First-principles data

a free-standing (100) film of 8 cation layers cut from polar orthorhombic (Pca21) Hf0.5Zr0.5O2, polar axis c, Hf and Zr in alternate planes, with 2 H2O taken up on each face per 26 Å² cell by r2SCAN+rVV10 (remark: not checked against measurements) => effective coordination number in cation layer 1 (counted from the polarization's positive face) 6.6, effective coordination number in cation layer 2 (counted from the polarization's positive face) 6.7, effective coordination number in cation layer 3 (counted from the polarization's positive face) 6.8, effective coordination number in cation layer 4 (counted from the polarization's positive face) 6.8, effective coordination number in cation layer 5 (counted from the polarization's positive face) 6.8, effective coordination number in cation layer 6 (counted from the polarization's positive face) 6.8
free-standing (201) slab of antipolar orthorhombic (Pbca) HfO2 with 12 cation layers, indices defined for lattice constants 10.0, 5.2, 5.0 Å, nothing adsorbed by r2SCAN+rVV10 (remark: not checked against measurements) => effective coordination number in cation layer 1 (counted from the surface, mean of both faces) 4.9, effective coordination number in cation layer 2 (counted from the surface, mean of both faces) 6.6, effective coordination number in cation layer 3 (counted from the surface, mean of both faces) 6.8, effective coordination number in cation layer 4 (counted from the surface, mean of both faces) 6.8, effective coordination number in cation layer 5 (counted from the surface, mean of both faces) 6.9, effective coordination number in cation layer 6 (counted from the surface, mean of both faces) 6.9
substrate-free ZrO2 film 2 cation layers thick, cut parallel to the (001) plane of the monoclinic P21/c crystal, 27 Å² surface cell, 2 × (one O swapped for 2 F) on each of the top and bottom faces by r2SCAN+rVV10 (remark: not checked against measurements) => effective coordination number in cation layer 1 (counted from the surface, mean of both faces) 6.5
free-standing θ-Al2O3(100) slab (C2/m) with 6 cation layers, clean surfaces, biaxial strain ε = +2%, indices of the 11.8 × 2.9 × 5.6 Å bulk cell by r2SCAN+rVV10 (remark: not checked against measurements) => effective coordination number in cation layer 1 (counted from the surface, mean of both faces) 4.4, effective coordination number in cation layer 2 (counted from the surface, mean of both faces) 4.9, effective coordination number in cation layer 3 (counted from the surface, mean of both faces) 4.9
freestanding anatase (I41/amd) TiO2 (100) slab with 8 cation layers, lattice relaxed parallel to the surface, original as-cut areas, both faces bare by r2SCAN+rVV10 (remark: not checked against measurements) => effective coordination number in cation layer 1 (counted from the surface, mean of both faces) 4.5, effective coordination number in cation layer 2 (counted from the surface, mean of both faces) 5.7, effective coordination number in cation layer 3 (counted from the surface, mean of both faces) 5.9, effective coordination number in cation layer 4 (counted from the surface, mean of both faces) 5.9